Compound & Symmetry & System & Functional & Remark & Result \\
\hline
wurtzite gallium nitride & - & Ag$_{\mathrm{Ga}}$, in its lowest form at each charge & DD-r²SCAN & not checked against measurements & relaxation volume at charge -2, Fermi level at the top of the valence band 9.7 Å³; relaxation volume in charge state -2 with the Fermi level at the conduction band minimum -2.3 Å³; ∂E^f/∂ε$_{biax}$, (001) plane, tensile ε > 0, q = -2, E$_F$ = VBM -133 meV/%; strain sensitivity of the charged-state formation energy at the VBM, q = -2, uniaxial tensile stress along [100], signed per unit tensile strain -45 meV/% \\
4H-SiC & P63mc & Ni on Si's site, in its lowest form at each charge & DFT-HSE06 & not checked against measurements & relaxation volume at charge -1, Fermi level at the top of the valence band 3.1 Å³; relaxation volume in charge state -1 with the Fermi level at the conduction band minimum 2.7 Å³; ∂E^f/∂ε$_{biax}$, (001) plane, tensile ε > 0, q = -1, E$_F$ = VBM -45 meV/%; strain sensitivity of the charged-state formation energy at the VBM, q = -1, uniaxial tensile stress along [100], signed per unit tensile strain -18 meV/% \\